crystal, symmetry, method, result
double perovskite Ba2YBiO6, "Fm-3m, no. 225", DFT-PBEsol, Poisson's ratio (Hill average) 0.260; longitudinal speed of sound in a polycrystal 5.627 km/s; transverse speed of sound in a polycrystal 3.205 km/s; elastic Debye temperature 423.4 K
SbB3N4, Imm2, PBE+D3(BJ), volume 13 Å³/atom